DFT results

| crystal | symmetry | system | method | remark | result |
|---|---|---|---|---|---|
| ZnEt2 adsorbed on Ge(100)-(2×1), with one Cl on each dimer atom | - | undissociated, 0.78 molecules/nm² | r2SCAN+rVV10 | at best metastable, as a reacted form is lower in r2SCAN+rVV10 | slab deformation energy 0.00 eV; adsorbate deformation energy 0.00 eV; interaction energy of the strained adsorbate and surface in the distortion/interaction analysis -0.44 eV; dispersion component of the adsorption energy from the nonlocal correlation functional -0.28 eV |
| Bi2 La1 Li1 | P4/nmm | r2SCAN lattice parameters and atomic positions | HSE06 + Boltzmann transport with a constant mean free path | not checked against measurements; without dispersion, so weakly bound layers or chains may lie too far apart | Δρ_⊥/ρ_0 (orbital, averaged over three axes, Bλ = 100 T·nm) 4.7 %; Δρ_⊥/ρ_0 (orbital, averaged over three axes, Bλ = 1000 T·nm) 93 %; ordinary (orbital) longitudinal magnetoresistance averaged over three axes at a field–mean-free-path product of 100 T nm 3.1 %; ordinary (orbital) longitudinal magnetoresistance averaged over three axes at a field–mean-free-path product of 1000 T nm 38 % |
| one H substituting for O in amorphous In-Ga-Zn oxide (In:Ga:Zn = 2:1:1) | - | defect charge 0, three In–H bonds of 2.01, 2.25 and 2.28 Å, nearest O at 2.65 Å from H | DFT-r2SCAN | a learned potential made the glass | Bader net charge on hydrogen -0.46 e |
| amorphous InGaZnO_x (In/Ga/Zn molar ratio 1/1/2) | - | O atom (bonded to 2 In, 1 Ga and 1 Zn at 1.85 to 2.30 Å), melt-quench model no. 1, without defects | LAK on r2SCAN geometries | such values missed their lab check; a learned potential made the glass | oxygen-17 quadrupolar coupling C_Q 2.64 MHz |